## H-terminated Si$_{0.5}$Ge$_{0.5}$(100)-(2×1) surface with one H per dimer atom, etch step (*Ge)2(*SiH)GeH + HF(g) → (*Ge)2GeHF + *SiH2 (HF breaking the Ge-Si dimer bond), 1.22 nm^2 surface supercell
rev-vdW-DF2//r2SCAN+rVV10 results
remark: not checked against measurements; one random arrangement of the alloy
adsorption energy before reaction (negative if bound): -0.13 eV
reaction energy (from the separated reactants to the product): -0.44 eV

## β-Si3N4(0001) with 6.0 NH2 and 6.0 NH per nm², etch step (*N)2GeF2 + H2O(g) → (*N)GeF2(OH) + *NH (H2O breaking the Ge-N back bond; once the site has reacted with 1 HF; Ge in place of the reacting Si atom; the site also has a dative bond to *NH2), 1.50 nm² cell
r2SCAN+rVV10 results
remark: not checked against measurements
adsorption energy before reaction (negative if bound): -0.67 eV
reaction energy (from the separated reactants to the product): -0.39 eV

## clean Si(001) 2×1, reaction SiH2Cl2(g) → SiHCl2* + H* (dissociative adsorption; SiHCl2 goes to the C atom and H to the Si atom) at the two atoms of one dimer (bare Si and bare C), periodic surface cell, 2.36 nm²
rev-vdW-DF2//r2SCAN+rVV10 results
remark: not checked against measurements
adsorption energy before reaction (negative if bound): -0.52 eV
reaction energy (from the separated reactants to the product): -2.43 eV

## F-terminated m-HfO$_2$(-111) (18.3 F nm⁻²), ligand transfer F* + SiCl2(CH3)2 → Cl* + SiFCl(CH3)2, which hands Cl to a top Hf atom (originally bonded to 5 F and 3 O), 1.31 nm^2 surface supercell
HSE06-D3(BJ)//r2SCAN+rVV10 results
remark: not checked against measurements; the starting site has a lower form; the surface is metastable, as it has a lower form
adsorption energy before reaction (negative if bound): -0.70 eV
reaction energy (from the separated reactants to the adsorbed products, before desorption): 0.52 eV